Calculated properties

We ran revPBE on a (10-11)-oriented surface of Cu4Al [R-3m] (d_slab = 9.2 Å) and found that its E_vac − E_F is 3.93 eV.